DFT results

- Ge8 S3 Se5 (Pm), arsenic dopant on a sulfur site (As_S) (site 2 of 3), on 1 of 6 sublattice sites: LDA (remark: doubtful: it includes the strain energy of another functional's geometry) substitutional energy 1.48 eV
- N7 Na1 P4 (C2/c), antimony dopant on a phosphorus site (Sb_P) (site 1 of 2), on 1 of 16 sublattice sites: HSE calculated widest DOS gap near the Fermi level E_F 4.626 eV, calculated E_gap (HOMO-LUMO) 4.626 eV
- Ga1 In1 Sn2 (P4/mmm): LDA (remark: doubtful: the k-mesh, or the interpolation on it, may be too coarse) near-Fermi-level density of states (DOS, window half-width ≈ 0.4 eV) 0.390 states/eV per atom
- Ga1 Pd4 Sn3 Y2 (P-4m2): optB88-vdW near-Fermi-level density of states (DOS, window half-width ≈ 0.4 eV) 0.516 states/eV per atom
- Br4 Cu2 K1 Li1(001) slab (I222), t_film = 4.2 Å: GGA-PBEsol ionisation energy 5.52 eV
- Co4 Fe6 Ni1 Pt1 (P4mm): LDA near-Fermi-level density of states (DOS, window half-width ≈ 0.4 eV) 1.054 states/eV per atom, spin polarization near E_F -67.32 %, largest single-site spin moment (m_max) 2.955 Bohr magnetons
- Ge1 Ir1 Ta1 (P-43m): r²SCAN (remark: doubtful: the average over energy may be far from the value at the Fermi level itself, and can even change the other way) near-Fermi-level density of states (DOS, window half-width ≈ 0.4 eV) 0.383 states/eV per atom
- Al4 O12 Ti1 Zr2 (R-3): MS1 (remark: doubtful: it includes the strain energy of another functional's geometry) formation energy per atom -3.20 eV atom⁻¹
- Cu1 Nb2(101) slab (I4/mcm), t_film = 13.3 Å: HSE vacuum work function 3.98 eV
- Ag2 O4 P1(001) slab (Fddd), t_film = 5.9 Å: LDA calculated band gap 0.00 eV
- Ag2InNiF8 (P2/m), neutral In-on-Ag antisite, 24-atom cell, from the pure elements: rVV10 defect formation enthalpy ΔH_f -3.79 eV
- PuRu (Pm-3m): r²SCAN (remark: doubtful) near-Fermi-level density of states (DOS, window half-width ≈ 0.2 eV) 1.470 states/eV per atom, average Fermi velocity 2.662 10⁵ m/s, spin polarization near E_F 64.27 %, largest single-site spin moment (m_max) 4.926 Bohr magnetons
- tin disulfide (C2/m), bismuth dopant on a sulfur site (Bi_S), on 1 of 24 sublattice sites: HSE06+D3(BJ) calculated widest DOS gap near the Fermi level E_F 1.502 eV, calculated E_gap (HOMO-LUMO) 1.502 eV, total magnetization of the cell 1 Bohr magnetons, largest single-site spin moment (m_max) 0.438 Bohr magnetons [measured: SnS2 (P-3m1): band gap 2.28 eV (single crystal, p-type, halogen-free vapor transport, 5% excess sulfur)]
- Br1 Te1 Y1 (Pmmn): MACE-MPA-0+D3(BJ) (machine-learned potential) Voigt–Reuss–Hill shear modulus 14.54 GPa, VRH Young's modulus 36.14 GPa, ν (Hill average) 0.243
- In2 Ti1 Zn1 (P4/mmm): HSE formation energy per atom -0.15 eV atom⁻¹
- AsO2, sheet: HSEsol ionisation energy 9.94 eV